DFT results

## CoPdAs6 (space group C2/m)
PBEsol+DMFT results
largest lasting moment of a d shell in the paramagnet: 0.150 μB
largest instantaneous moment of a d shell: 1.341 μB
mass enhancement of the quasiparticles: 1.101

## Ta₂NbB₆ (space group No. 162)
PBEsol+DMFT results
largest lasting moment of a d shell in the paramagnet: 0.073 μB
largest instantaneous moment of a d shell: 1.676 μB

## CaRhSiN (space group No. 129)
PBEsol+DMFT results
largest lasting moment of a d shell in the paramagnet: 0.015 μB
largest instantaneous moment of a d shell: 1.061 μB
mass enhancement of the quasiparticles: 1.034

## LaNiSb₂ (space group No. 129), Sbᵢ⁰ center, 32 atoms per supercell
PBEsol+DMFT results
largest lasting moment of a d shell in the paramagnet: 0.063 μB
largest instantaneous moment of a d shell: 0.953 μB

## L12 CrPt₃, (111) face, 6.7 Å thin film
PBEsol+DMFT results
largest lasting moment of a d shell in the paramagnet: 4.087 μB
largest instantaneous moment of a d shell: 4.215 μB

## LiLa₂RuO₆ (space group No. 12), Mn_Ru center, on 1 of 4 sublattice sites
PBEsol+DMFT results
remark: not the ground state
largest lasting moment of a d shell in the paramagnet: 2.903 μB
largest instantaneous moment of a d shell: 3.132 μB

## VNiP (space group No. 189)
PBEsol+DMFT results
largest lasting moment of a d shell in the paramagnet: 0.480 μB
largest instantaneous moment of a d shell: 1.944 μB

## TaCo₂Al (space group No. 225), (110) face, 6.2 Å thin film
PBEsol+DMFT results
largest lasting moment of a d shell in the paramagnet: 0.251 μB
largest instantaneous moment of a d shell: 1.438 μB
mass enhancement of the quasiparticles: 1.373

## V₅S₈ (space group No. 12), Ni_S center (site 2 of 3), on 1 of 16 sublattice sites
PBEsol+DMFT results
largest lasting moment of a d shell in the paramagnet: 2.152 μB
largest instantaneous moment of a d shell: 2.528 μB

## Ti₃Fe₅RuSi₃ (space group No. 44)
PBEsol+DMFT results
largest lasting moment of a d shell in the paramagnet: 0.072 μB
largest instantaneous moment of a d shell: 1.605 μB

## B2 TiRu (space group No. 221)
PBEsol+DMFT results
largest lasting moment of a d shell in the paramagnet: 0.045 μB
largest instantaneous moment of a d shell: 1.556 μB

## Nb₄W₅ (space group No. 139), (100) face, 4.8 Å thin film
PBEsol+DMFT results
largest lasting moment of a d shell in the paramagnet: 0.194 μB
largest instantaneous moment of a d shell: 1.794 μB
mass enhancement of the quasiparticles: 1.048